Crystal & Space group & System & Method & Remark & Gallium-69 contact hyperfine constant [MHz] & Anisotropic part (A∥ − a_iso)/2 of the ⁶⁹Ga hyperfine interaction [MHz] \\
\hline
monoclinic Ga2O3 & - & Ge_Ga-Ti_Ga pair, charge +1, spin 1/2, on the Ga site with 4 O at a mean 1.84 Å and the Ga site with 6 O at a mean 2.00 Å, about C1 symmetry, nucleus: Ga with 6 O at 1.93 to 2.07 Å, 3.05 Å from the atom with the most spin & DD-PBE0 on HSE06 geometries & rough, as it's sensitive to the k-mesh; the isotropic part lacks core polarization & 119 & 1.43 \\
wurtzite GaN & P6_3mc & Fe_Ga-Li_Ga pair, charge 0, spin 5/2, about C1 symmetry, nucleus: Ga with 4 N at 1.93 to 1.96 Å, 3.2 Å from the atom with the most spin & DFT-HSE06 & the ground state is unsure; may be spin-contaminated; the isotropic part lacks core polarization & 19.0 & 1.76 \\
zinc-blende GaAs & F-43m & Mg on Ga's site next to a vacancy of As, charge +1, spin 1/2, about C3v symmetry, nucleus: Ga with 4 As at 2.46 to 2.48 Å, 3.82 Å from the atom with the most spin, mean of 6 alike & DFT-HSE06 & this charge is never the stable one; not fully relaxed; the isotropic part lacks core polarization & 34.7 & 1.80 \\
zinc-blende GaP & F-43m & Te on P's site next to a vacancy of Ga, charge +1, spin 3/2, about C3v symmetry, nucleus: Ga with 4 P at 2.35 to 2.37 Å, 2.36 Å from the atom with the most spin, mean of 3 alike & PBEsol on HSE06 geometries & the ground state is unsure; not a gapped ground state in this method; the isotropic part lacks core polarization & -7.33 & 1.55 \\